diamond cubic elemental silicon (Fd-3m), Si vacancy paired with a Te substitutional, charge +1, spin 1/2, about Cs symmetry, nucleus: Te with 3 Si at 2.59 to 2.60 Å, part of the defect, 3.74 Å from the atom with the most spin by HSE06 hybrid DFT (remark: the isotropic part lacks core polarization; in a test radical the isotropic part was over 25% off the all-electron value) -> isotropic ¹²⁵Te hyperfine coupling a -128 MHz, axial ¹²⁵Te hyperfine coupling b (A∥ = a + 2b) 6.87 MHz